BiSbSe₂Te (R3m)
functional: DFT (PBEsol)
mean electron mass: 0.11 m_e

ZrPtS2Se2, sheet
functional: GFN1-xTB (tight binding)
remark: doubtful
mean electron mass: 0.73 m_e

LuAgNb₄O₁₂ (P1̄)
functional: DFT (PBEsol)
mean electron mass: 1.85 m_e

silica (SiO₂) (C2/c), +1.6% biaxial strain parallel to (010)
functional: DFT (PBE)
mean electron mass: 0.55 m_e
measured: SiO2 (amorphous): electron mass = 0.5 m_e (film, tunnelling effective mass, thermally grown thin oxide, Fowler-Nordheim tunnelling)

Ba₄PbSn₅O₁₅ (P4/mmm)
functional: DFT (PBE)
mean electron mass: 0.17 m_e

ordered Sn₀.₅Ge₀.₅Se (Pmc2₁)
functional: SCAN
remark: doubtful
mean electron mass: 0.26 m_e

InB₂N₃ (Cmc2₁)
functional: DFT (PBEsol)
remark: doubtful
mean electron mass: 0.84 m_e

ordered InSe₀.₂₅S₀.₇₅ (P1), -1.5% biaxial strain parallel to (001)
functional: PBEsol+D3
mean electron mass: 0.28 m_e

ordered W₀.₇₅Mo₀.₂₅Se₂ (Imm2), +0.5% biaxial strain parallel to (001)
functional: PBE+D3(BJ)
remark: doubtful
mean electron mass: 0.49 m_e

rhombohedral barium titanate (R3m), +2.4% biaxial strain parallel to (0001)
functional: GLLB-SC
mean electron mass: 2.48 m_e
measured: unstrained BaTiO3 (P4mm): electron mass = 6.5 m_e

Zr₂N₂O (I4/mmm)
functional: DFT (PBEsol)
remark: doubtful
mean electron mass: 0.32 m_e

Sc₂SeTe₂ (R3m)
functional: DFT-LDA
mean electron mass: 0.44 m_e

In₂GaAl₂P₅ (Cm)
functional: DFT (PBE)
mean electron mass: 0.13 m_e

BiAlO₃ (I4/mcm)
functional: DFT (PBE)
mean electron mass: 0.23 m_e

Sr₂HfSnO₆ (P4/mmm)
functional: DFT (r2SCAN)
mean electron mass: 0.33 m_e

cubic titanium dioxide (Fm3̄m)
functional: AM05
mean electron mass: 0.68 m_e
measured: TiO2 (anatase, I41/amd): electron mass = 1 m_e (approximate)

calcite-type gallium borate, ε_biax = +3% in the (0001) plane, all other strains zero
functional: DFT (PBE)
mean electron mass: 0.47 m_e

TiSiC₂ (P6₃mc)
functional: DFT (PBE)
mean electron mass: 0.69 m_e

MgCdZn₄O₆ (P2/m), -1.6% biaxial strain parallel to (001)
functional: mBJ
mean electron mass: 0.31 m_e

Rb₂LiVS₄ (Fddd)
functional: DFT (r2SCAN)
mean electron mass: 1.71 m_e

monoclinic hafnium oxide, +3% biaxial strain parallel to (100)
functional: DFT (PBE)
mean electron mass: 1.19 m_e

TaNbSe₅ (Pmm2)
functional: DFT (PBE)
remark: doubtful: it relaxed to a cell whose proportions differ from the given one's by over 8%
mean electron mass: 0.67 m_e

BaSrTiZrO₆ (F4̄3m), -2.4% biaxial strain parallel to (001)
functional: DFT (PBEsol)
mean electron mass: 0.56 m_e

Al₃PAsSb (P3m1)
functional: DFT (PBEsol)
remark: doubtful
mean electron mass: 0.34 m_e